| compound | symmetry | system | lab value | method | remark | computed energy band gap [eV] |
|---|---|---|---|---|---|---|
| PbSn₂Mg₂Te₅ | I4mm | +1% uniaxial strain parallel to [110] | - | M06-SX | - | 0.90 |
| NbW2AgAl5 | C2 | -0.5% biaxial strain in the (100) plane | - | DFT-PBEsol | doubtful: it relaxed to a cell whose proportions differ from the given one's by over 8% | 0.00 |
| Ga₄PAsSb₂ | I4̄2m | - | - | DFT-HSE06 | - | 1.03 |
| Y₃MnAl₃Pb₂ | P6̄2m | - | - | PBEsol+DMFT | - | 0.00 |
| Sr₂UCoO₆ | Fm3̄m | - | - | DFT-HSE06 | doubtful | 0.00 |
| Cu₂ZnSiTe₄ | P1 | - | Cu2ZnSiTe4 (tetragonal, I-42m): band gap = 1.47 eV | DFT-PBEsol | doubtful: the gap is so narrow that the bands may be crossed or inverted | 0.10 |
| Ti₂V₂C₃ | R3m | - | - | DFT-r2SCAN | - | 0.00 |
| UCo3 | R-3m | +3% biaxial strain in the (0001) plane | - | DFT-r2SCAN | - | 0.00 |
| CrSI | Pmmn | - | - | r²SCAN+rVV10 | - | 0.65 |
| La₂In₂O₄I₃Br | I4mm | - | - | rev-vdW-DF2 | - | 0.46 |
| RhPt₅Ru₄ | P4/mmm | - | - | HISS | - | 0.00 |
| Cu₂InAlSe₄ | Aem2 | - | - | r²SCAN0 | - | 1.57 |
| Ge2AlTaO6 | R-3 | R-3 order with 100% unlike pairs | - | vdW-DF2 | - | 2.33 |
| C₆H₆IN | P2₁/m | - | - | HSE06+D3(BJ) | - | 4.59 |
| KGeO | I4/mmm | - | - | DFT-HSE06 | - | 0.00 |
| Sc₆WO₁₂ | R3̄ | biaxially strained by +1.2% in the (0001) plane | - | DSH | - | 5.46 |